Calculated properties

Q: What does optB88-vdW//rev-vdW-DF2 give for adsorbed Ti(HF)NF on N/Ti-terminated TiN(100) (remark: the same calculation in rev-vdW-DF2 missed its lab check; some starts fell apart, so it may be short-lived)?
A: The formation energy referenced to solid Ti and gas-phase HF, NH₃ and H₂ is -2.55 eV.

Q: What does transition-state theory on rev-vdW-DF2//r²SCAN+rVV10 give for the reaction Ru(C6H6)(chd) → Ru(C6H6)* + chd (Ru(C6H6)(chd) = (benzene)(1,3-cyclohexadiene)ruthenium) at a full inhibitor layer of acetic acid (bound by AcOH + NH2* → C2H3O2* + NH3; 4.3 per nm²) on amorphous Si₃N₄ film surface with NH₂ and NH site densities of 4.3 and 4.3 nm⁻², respectively (supercell area 1.16 nm², p_gas = 10 Pa) (remark: not checked against measurements; from a constrained structure, not a true saddle; its edge-sharing tetrahedra may be unusually reactive; one patch of a glass that a learned potential made; the constraint may raise the top; the slab has a lower form; the true top may be higher; with estimated vibrations)?
A: The log10 k_fwd (k_fwd in s⁻¹, adsorbed reactant) at 250 °C is -24.1.

Q: What does HSE06 on r²SCAN+rVV10 geometries give for Pca2_1 ZrO₂ with 12.5 cat.% Y filling consecutive cation layers one by one along the a axis and compensating V_O on 3.12% of O sites (uniform P → −P switching, O through the cation planes via Pbcm, unstressed Zr₂₈Y₄O₆₂ cell) (remark: the polar phase is strongly distorted; includes an atom's hop to another site)?
A: The calculated band gap (at the transition state) is 4.93 eV.

Task: estimate the HSE06 on r²SCAN+rVV10 geometries result for monoclinic (P21/c) HfO2 with Te on 12.5% of the cation sites (stress-free, one quasi-random Hf28Te4O64 cell) (remark: not checked against measurements).
Answer: calculated band gap (counting any defect levels) 4.27 eV